- wurtzite gallium phosphide, (11-20) face, 15.3 Å thin film: HSE06@PBE E<sub>vac</sub> − E<sub>CBM</sub> 3.63 eV [expt.: GaP (zincblende, F-43m): electron affinity = 3.8 eV (298 K)]